formula & symmetry & case & method & remark & result \\
\hline
ScCu2Ag3 & Imm2 & - & MS-PBEl & - & computed VBM–CBM gap 0.0 eV \\
Co$_{2}$RhTi & P4/mmm & neutral antisite titanium on the rhodium sublattice (Ti$_{Rh}$), 32-atom cell, from the pure elements & rev-vdW-DF2 & doubtful: it includes the strain energy of another functional's geometry & formation enthalpy 0.4 eV \\
AlB2-type scandium diboride & - & - & LDA & - & average DOS within approximately ±0.4 eV of the Fermi level 0.307 states/eV per atom \\
Al$_{2}$GaP$_{3}$ & P6$_{3}$mc & tellurium substituting for phosphorus (Te$_{P}$) (next to 4 Al), 1 in 18 & r2SCAN & - & unit cell dimension a 3.880 angstrom; cell parameter along the c axis 19.18 angstrom; avg. dopant–NN distance (4 neighbors) 2.665 angstrom; relative change in mean atomic volume 2.111 % \\
ordered Mg$_{0.5}$Cd$_{0.5}$S$_{0.75}$Te$_{0.25}$ & R3m & neutral vacancy on the cadmium sublattice (V$_{Cd}$) (site 1 of 2), 32-atom cell & LDA & - & maximum local spin moment 0.000 μ_B \\
Hf4CuZn & P4/mcc & (101) surface, 3.9 Å film & r2SCAN & - & average nearest-neighbor distance ⟨d$_{NN}$⟩ 2.669 angstrom; separation of the film's two opposite outermost atomic planes 2.488 angstrom; closest atom–atom distance 2.512 angstrom \\
Sn$_{6}$SiO$_{8}$ & I$\bar{4}$m2 & - & HSE06 & - & computed maximum gap around the Fermi energy 2.190 eV; computed HOMO-LUMO energy gap ΔE$_{HL}$ 2.190 eV \\
V$_{2}$TiN(100) surface & P4/nmm & 9.0 Å film & r2SCAN+D3(BJ)-ATM & - & work function 3.5 eV \\
InIr$_{4}$Ti$_{3}$ & P4/mmm & neutral vacancy on the titanium sublattice (V$_{Ti}$) (site 3 of 3), 32-atom cell & HSE06 & - & average DOS within approximately ±0.4 eV of the Fermi level 0.316 states/eV per atom \\
Ga$_{2}$BAs$_{3}$ & I$\bar{4}$m2 & - & r2SCAN & - & computed VBM–CBM gap 0.9 eV \\
Pt$_{3}$Rh$_{2}$La & Cmmm & - & PBEsol & - & average DOS within approximately ±0.4 eV of the Fermi level 0.786 states/eV per atom; Hill-averaged shear modulus G$_{H}$ 88.25 GPa; Young's modulus (Voigt–Reuss–Hill average) 231.0 GPa; Voigt-Reuss-Hill Poisson ratio ν$_{VRH}$ 0.308; polycrystalline longitudinal sound velocity 4.684 km/s; speed of sound (shear waves, polycrystal) 2.465 km/s \\
Pd$_{5}$Mn$_{2}$Mg & C2/m & cadmium substituting for palladium (Cd$_{Pd}$) (next to 2 Mg, 4 Mn and 6 Pd), 1 in 20 & r2SCAN & - & substitution energy 0.6 eV \\